Crystal  Space group  Functional  Refractive index in the long-wavelength limit  Electronic contribution to the dielectric constant  Real refractive index (589 nm)  Δn (long-wavelength limit)  Refractive-index anisotropy at 589 nm  Abbe number
Tl2GaAlS4  I-4  r²SCAN+rVV10 shifted to the HSE06 gap  2.51  6.29  2.68  0.200  0.233  12